DFT results

r²SCAN+U run on EuPd2Al3 in P6/mmm finished: Curie temperature (Tc) = 42 K, TMF = 50 K, Curie-Weiss temperature θCW = 47 K, total magnon bandwidth W_mag = 6.7 meV, spin-wave stiffness = 31 meV Å², exchange stiffness constant Aex = 0.82 pJ/m
DFT (r2SCAN) run on IrPdPt2 in P4/mmm finished: Curie temperature (Tc) = 90 K, TMF = 108 K, Curie-Weiss temperature θCW = 108 K, total magnon bandwidth W_mag = 115 meV, spin-wave stiffness = 351 meV Å², exchange stiffness constant Aex = 2.0 pJ/m
DFT (r2SCAN) run on Ba3LaFe2O9 in P-3m1 finished: Curie temperature (Tc) = 289 K, TMF = 393 K, Curie-Weiss temperature θCW = 393 K
r²SCAN+U run on Eu3Si2S8 in R-3c finished: Curie temperature (Tc) = 19 K, TMF = 24 K, Curie-Weiss temperature θCW = 24 K, total magnon bandwidth W_mag = 2.7 meV, spin-wave stiffness = 9.6 meV Å², exchange stiffness constant Aex = 0.24 pJ/m
DFT (r2SCAN) run on Ba3InZr2O9 in P-3m1 finished: Curie temperature (Tc) = 67 K, spin-wave stiffness = 690 meV Å², exchange stiffness constant Aex = 1.2 pJ/m
DFT (r2SCAN) run on CsPb2MnBr8 in P-1 finished: Curie temperature (Tc) = 167 K, spin-wave stiffness = 162 meV Å², exchange stiffness constant Aex = 0.66 pJ/m
DFT (r2SCAN) run on Sr3Fe2TiO9 in P-3m1 finished: Curie temperature (Tc) = 291 K
DFT (r2SCAN) run on LuCrOS2 in C2/m finished: Curie temperature (Tc) = 75 K, TMF = 122 K, Curie-Weiss temperature θCW = 122 K, spin-wave stiffness = 40 meV Å², exchange stiffness constant Aex = 0.62 pJ/m
DFT (r2SCAN) run on Cu2CoGa in P4/mmm finished: Curie temperature (Tc) = 366 K, TMF = 461 K, Curie-Weiss temperature θCW = 461 K, total magnon bandwidth W_mag = 183 meV
r²SCAN+U run on Eu(SH)Br in P63mc finished: Curie temperature (Tc) = 1.2 K, TMF = 1.5 K, Curie-Weiss temperature θCW = 1.5 K, total magnon bandwidth W_mag = 0.15 meV, spin-wave stiffness = 0.55 meV Å², exchange stiffness constant Aex = 0.02 pJ/m
DFT (r2SCAN) run on Nb6CrGa in Pm-3 finished: Curie temperature (Tc) = 841 K
r²SCAN+U run on KEuVO4 in Cmcm finished: Curie temperature (Tc) = 4.4 K, TMF = 5.7 K, Curie-Weiss temperature θCW = 5.7 K, total magnon bandwidth W_mag = 0.66 meV, spin-wave stiffness = 2.0 meV Å², exchange stiffness constant Aex = 0.05 pJ/m
DFT (r2SCAN) run on CrSnSeF2 in P4/mmm finished: Curie temperature (Tc) = 289 K, TMF = 379 K, Curie-Weiss temperature θCW = 379 K, total magnon bandwidth W_mag = 81 meV, spin-wave stiffness = 212 meV Å², exchange stiffness constant Aex = 3.8 pJ/m
DFT (r2SCAN) run on Ta2Co3Rh3 in Pmmm finished: Curie temperature (Tc) = 333 K
r²SCAN+U run on BaMn2O(PO4)2 in C2 finished: Curie temperature (Tc) = 4.4 K
DFT (r2SCAN) run on Ag3MnI2F6 in C2/m finished: Curie temperature (Tc) = 22 K, TMF = 26 K, Curie-Weiss temperature θCW = 26 K, spin-wave stiffness = 56 meV Å², exchange stiffness constant Aex = 0.27 pJ/m